Compound, Space group, Functional, net spin moment [μB per atom]
PdSnIrSbS2, Pca21, r2SCAN+rVV10, 0.00
Rh4Pd2Be5, I4/mmm, DFT (r2SCAN), 0.00